formula; space group; case; theory; computed largest energy gap near the Fermi level [eV]; computed occupied-unoccupied gap [eV]
Pb4SSeTe2; R-3m; As substituting for Se, 1 in 4; optB88-vdW; 0.356; 0.000
CaCu₂GeS₄; I4̄2m; -; DFT (LDA); 1.057; 1.057